Computed values

When the reaction O-H* + SiH3Me → O-SiH2Me* + H2 (SiH3Me = methylsilane) on amorphous SiO2 with 4.1 OH per nm² (1.45 nm² cell, gas at 10 Pa) is calculated with transition-state theory on HSE06-D3(BJ)//r²SCAN+rVV10 (remark: r2SCAN+rVV10 missed its lab check on sticking probabilities; one patch of a glass that a learned potential made; the slab has a lower form), the Arrhenius activation energy referenced to the adsorbed state at 250 °C is 1.48 eV, the log10 of the forward rate constant from the adsorbed state (s⁻¹) at 250 °C is -3.4, the log10 of the reverse rate constant in s⁻¹ at 250 °C is -11.7 and the log10 of the reaction probability at 250 °C is -13.7.